Calculated properties

4H-SiC (space group No. 186), (10-10) surface plane, 10.7 Å film, hydrogen-capped
functional: GLLB-SC
calculated smallest direct gap: 4.139 eV
observed: bulk SiC (cubic, F-43m): smallest direct gap 6.0 eV (300 K)